Calculated properties

Within r²SCAN+rVV10, Zn2P2Se6 (R-3, no. 148) is found to have a ρ of 4.86 g/cm^3, an E_compound − E_competing phases of -14 meV per atom and an E_coh of 3.05 eV per atom.
NaLaS2 (R-3m) was studied in r²SCAN+rVV10, where its ρ equals 3.67 g/cm^3 and its E_coh equals 4.97 eV per atom.